Simulation summary

r2SCAN+rVV10 predicts that the neutral nickel vacancy in NiIrMnV (Pmmm) (supercell size: 32 atoms) (remark: doubtful) has an electronic density of states near the Fermi level (within about 0.4 eV) of 0.763 states/eV per atom, an electron spin polarization in an energy window around EF of -37.39 %, a total magnetization of the cell of 19.28 Bohr magnetons and a maximum site-projected spin moment of 3.424 Bohr magnetons. HSE03+SOC gives Ta₄SbS₇ (P6̄m2) (mid pair) an electronic density of states near the Fermi level (within about 0.4 eV) of 0.405 states/eV per atom. r2SCAN+D3(BJ) gives V₃NbSe₈ (Imm2) an electronic density of states near the Fermi level (within about 0.4 eV) of 0.219 states/eV per atom, an electron spin polarization in an energy window around EF of -14.76 %, a maximum site-projected spin moment of 1.373 Bohr magnetons and a ΔE_mix vs. P63/mmc NbSe₂ and P63/mmc VSe₂ of -0.451 meV per atom. DFT (PBEsol) predicts that a neutral Ir-on-Y antisite in CaYIr4 (F-43m) (24-atom cell) has an electronic density of states near the Fermi level (within about 0.4 eV) of 0.862 states/eV per atom. HSE06+D3(BJ) gives WNbS₄ (P1) an electronic density of states near the Fermi level (within about 0.4 eV) of 0.323 states/eV per atom. DFT (r2SCAN) predicts that the neutral gallium vacancy (8-fold site) in Ga₅Cu₆Hf₃ (C2/m) (supercell size: 28 atoms) has an electronic density of states near the Fermi level (within about 0.4 eV) of 0.400 states/eV per atom. r2SCAN+SOC predicts that neutral strontium on the indium site (site 1 of 3) in SnIn₄Ag₃Sr₂ (P4̄m2) (supercell size: 30 atoms) has an electronic density of states near the Fermi level (within about 0.4 eV) of 0.409 states/eV per atom. DFT (PBEsol) predicts that neutral niobium on the aluminum site in AlCo₅NbTi (P4/mmm) (supercell size: 32 atoms) has an electronic density of states near the Fermi level (within about 0.4 eV) of 0.794 states/eV per atom, an electron spin polarization in an energy window around EF of -4.34 %, a total magnetization of the cell of 1.061 Bohr magnetons and a maximum site-projected spin moment of 0.172 Bohr magnetons. DFT (PBEsol) gives substitutional aluminum on the nickel site in NiRu₂B₂ (P4/mbm) (1 in every 8 substituted) an electronic density of states near the Fermi level (within about 0.4 eV) of 0.635 states/eV per atom. BEEF-vdW gives Al₂TaTi (P4/mmm) an electronic density of states near the Fermi level (within about 0.4 eV) of 0.630 states/eV per atom. HSE12s predicts that Ga₉AuCu₁₁Mg₃Ca₆ (C222) has an electronic density of states near the Fermi level (within about 0.4 eV) of 0.381 states/eV per atom. r2SCAN+SOC predicts that Pt₂Si (I4/mmm) (remark: doubtful) has an electronic density of states near the Fermi level (within about 0.4 eV) of 0.276 states/eV per atom. r2SCAN+rVV10+SOC gives enargite-type Cu₃SbS₄ an electronic density of states near the Fermi level (within about 0.4 eV) of 0.206 states/eV per atom. hybrid DFT (HSE06) gives Al substituting for Ti in TiRh3 (Pm-3m) (1 in 8) an electronic density of states near the Fermi level (within about 0.4 eV) of 0.575 states/eV per atom. DFT (PBEsol) gives P substituting for C in HfW2C2 (R-3m) (1 in 14) an electronic density of states near the Fermi level (within about 0.4 eV) of 0.435 states/eV per atom. hybrid DFT (HSE06) predicts that Sn₄AuPt₂ (R3̄m) has an electronic density of states near the Fermi level (within about 0.4 eV) of 0.290 states/eV per atom. DFT (r2SCAN) predicts that substitutional copper on the gold site in AuPd₂Se₃ (P3̄m1) (1 in every 6 substituted) has an electronic density of states near the Fermi level (within about 0.4 eV) of 0.343 states/eV per atom. HSE03 gives CaCuBi (P63mc) an electronic density of states near the Fermi level (within about 0.4 eV) of 0.044 states/eV per atom. hybrid DFT (HSE06) gives Bi substituting for Te in AuSbTe2 (Cmmm) (1 in 16) an electronic density of states near the Fermi level (within about 0.4 eV) of 0.395 states/eV per atom. r2SCAN-L predicts that Zn₃Rh₂Y (P6/mmm) has an electronic density of states near the Fermi level (within about 0.4 eV) of 0.614 states/eV per atom. r2SCAN+SOC predicts that a neutral C vacancy (next to 4 Nb and 2 Ta) in TiNb4TaC6 (P1) (36-atom cell) has an electronic density of states near the Fermi level (within about 0.4 eV) of 0.325 states/eV per atom. OFR2 predicts that substitutional cadmium on the platinum site in fluorite-type In₂Pt (1 in every 8 substituted) has an electronic density of states near the Fermi level (within about 0.4 eV) of 0.409 states/eV per atom. rMS-RPBEl predicts that neutral phosphorus on the antimony site in Sr₄SbP₂ (I4̄2d) (supercell size: 28 atoms) has an electronic density of states near the Fermi level (within about 0.4 eV) of 0.768 states/eV per atom. DFT (PBEsol) gives Zn₃Ta (P6₃/mmc) an electronic density of states near the Fermi level (within about 0.4 eV) of 0.361 states/eV per atom, a Voigt–Reuss–Hill shear modulus of 77.98 GPa, a modulus of elasticity (Hill average) of 198.8 GPa, a single-crystal elastic constant C11 of 261.5 GPa, a single-crystal elastic constant C12 of 107.7 GPa and a single-crystal elastic constant C13 of 77.34 GPa.